At the HSE06 ΔSCF on r2SCAN geometries level, an O atom (neighbours Ga at 2.04 Å (which has 6 O), In at 2.12 Å (5 O), In at 2.19 Å (6 O), In at 2.26 Å (7 O)) in amorphous In-Ga mixed oxide with a molar In-to-Ga ratio of 2:1 (defect-free, quenched sample 2) (remark: not checked against measurements; a learned potential made the glass) shows an E_B(O 1s) − ⟨E_B(O 1s, defect-free film)⟩ of 0.46 eV.
According to HSE, Mn on La's site in hexagonal La2O3 (P-3m1) (in its lowest form at each charge) (remark: the supercell may bias an open shell's anisotropy; not checked against measurements) has an algebraically smallest eigenvalue of P_ij, the elastic dipole tensor, in the 0 charge state (positive if the crystal expands) of -6.7 eV, a P_2 (q = 0), elastic dipole tensor eigenvalue with P_1 ≤ P_2 ≤ P_3 (positive for expansion) of -1.3 eV and a largest eigenvalue of the defect force-dipole tensor at charge 0 (positive when the defect expands the lattice) of 1.1 eV.